DFT results

fluorinated m-HfO2(-111) at a coverage of 18.3 F atoms nm⁻², Hf atom (bonded to 4 N, and to F of the surface) of intact adsorbed Hf(NEtMe)4, coverage 0.76 per nm² | r²SCAN ΔSCF on r²SCAN+rVV10 geometries (remark: its lab check passed, but had no case like this; the surface is metastable, as it has a lower form; a bond of the surface opens; less sure for a transition metal in a compound) | ΔBE(Hf 4f7/2) vs. the substrate peak: -2.20 eV | ΔBE_initial(Hf 4f7/2) vs. substrate peak: -2.23 eV | Hf 4f7/2 core-level shift from the substrate line (final-state part only): 0.03 eV
an extra Ni atom in amorphous MgAl2O4, mean over cells' lowest sites | HSE06 on r²SCAN geometries (remark: not checked against measurements; a learned potential made the glass; charge or spin leaves the guest in some cells; inside a band) | (2+/3+) level relative to the valence band maximum: -0.01 eV
indium gallium oxide (amorphous, 2 In per 1 Ga), O atom (bonded to 1 In and 2 Ga; 2.85 Å from the defect) at an O vacancy (charge 0; the missing O was bonded to 3 In and 1 Ga; nearest metals In at 2.0 Å, In at 2.1 Å, In at 2.1 Å, Ga at 2.3 Å and Ga at 4.0 Å) | HSE06 on r²SCAN geometries (remark: such values missed their lab check; a learned potential made the glass; it may ionize in a larger cell) | ¹⁷O quadrupolar coupling constant C_Q: 5.00 MHz
outward F diffusion at stepped Rh(211), the most weakly bound atom of an adsorbed layer of 5.6 F atoms/nm² (4 per cell), with the others left on the surface, from its most stable site up to 2.15 Å deep to that on the surface | rev-vdW-DF2 (remark: not checked against measurements; metastable, as a structure with a displaced host atom lies lower; the saddle leads to a state with a displaced host atom) | overall classical barrier height (ZPE excluded): 0.00 eV | zero-point energy correction to the barrier: -0.03 eV | kinetic prefactor (300 °C): 7.6e+12 s⁻¹
reaction Mo((CH3)3CN)2(N(CH3)2)* → Mo((CH3)3CN)(N(CH3)2)* + (CH3)3CN* on Si-terminated Mo5Si3(110) | harmonic transition-state theory on RPBE//rev-vdW-DF2 | log10 of the rate constant of the forward reaction in s⁻¹ at 200 °C: 9.4 | log10 of the rate constant of the forward reaction in s⁻¹ at 300 °C: 10.1 | log10 of the rate constant of the forward reaction in s⁻¹ at 400 °C: 10.5
N-vacancy–2H complex near the interface of a Si2N2O overlayer on Si(001), 0.2 Å into the Si from interface 1 | hybrid DFT (HSE06) (remark: one site in one model; this method missed its lab check) | thermodynamic transition level ε(0/-1) relative to the Si valence band maximum: 0.99 eV
P diffusion along the coincidence interface of Ru(0001) with Si-terminated 3C-SiC(111), matched at 4:3 surface cells, rotated by 30°, SiC strained by 1.4% and 1.4% | RPBE (remark: the same calculation in r2SCAN missed its lab check; an idealized interface) | vacancy-mediated migration barrier of substitutional P on Ru sites along [2-1-10], as an P–vacancy pair: 0.97 eV | vacancy-mediated migration barrier of substitutional P on Ru sites along [01-10], as an P–vacancy pair: 0.97 eV | Em^[2-1-10] (P interstitial/interstitialcy): 0.79 eV | Em^[01-10] (P interstitial/interstitialcy): 0.79 eV
monoclinic zirconium oxide, Sr–vacancy complex (Sr_Zr–v_O), charge -1, spin 1/2, on the O site with 3 Zr at a mean 2.09 Å, about C1 symmetry, nucleus: Zr with 6 O at 2.07 to 2.18 Å, with the most spin | DD-PBE0 on HSE06 geometries (remark: hardly checked against measurements for such a metal; much of the isotropic part may be the PAW potential's error; the isotropic part is numerically unsure by about 3 MHz; the orbital term is left out, and may be large; the isotropic part lacks core polarization) | isotropic component of the ⁹¹Zr hyperfine tensor: -113 MHz
wurtzite ZnO(0001) with a bridging hydroxyl coverage of 5.6 OH/nm², reaction O-H* + O-Zn(OH)* → (O)2Zn* + H2O (condensation; following O-H* + ZnMe2 → O-ZnMe* + CH4 and then O-ZnMe* + H2O → O-Zn(OH)* + CH4; the grafted Zn is bonded to one O and one OH of the surface), 1.08 nm² cell | r²SCAN+rVV10 (remark: may be largely strain; the polar slab has an unscreened field) | zero-point vibrational energy (ZPVE) correction to the reaction energy for forming the separated products: -0.10 eV
dissociation of Al(C2H5)3* into Al(C2H5)2* and C2H5* on the Al-terminated Al3Ta(110) slab precovered by CH3 at 7.2 per nm², 1.4 nm² cell | r²SCAN+rVV10//rev-vdW-DF2 (remark: the same calculation in rev-vdW-DF2 missed its lab check on clean surfaces' barriers; the layer has a lower arrangement that the search missed; only an estimate, as no saddle converged) | transition-state energy referenced to the vapor-phase reactant: 0.86 eV
4H-carborundum, As–vacancy complex (As_Si–v_Si), on the hexagonal site of Si and the quasi-cubic site of Si, net spin 1 μB at charge -2 and 0 μB at charge -3, in a metastable form at charge -2 | HISS (remark: such values missed their lab check) | vertical transition energy for radiative electron capture, initial charge state -2: 0.10 eV | vertical absorption energy for exciting an electron from the defect at charge -3 to the conduction band: 1.04 eV | vertical emission energy for radiative hole capture at charge state -3: 2.64 eV | vertical valence-band-to-defect transition energy, initial charge -2: 3.58 eV
the first transition state in the aqueous cleavage of the Al-Sb bond of AlCl2(H2O)-SbH2 (a cluster model of AlSb) by H3PO4, 3 further explicit waters, etchant at 1 mol/L, a path on which the metal first binds the new group; at this point: Al-O forms and H transfer | ωB97M-V/SMD//B3LYP-D4 | Al-Sb Wiberg bond order (bond to the leaving group): 0.87 | IAO-derived charge of the aluminum center: 0.91 e | leaving Sb atom charge (IAO): -0.05 e | Wiberg bond order (WBO) of the forming aluminum–oxygen bond: 0.23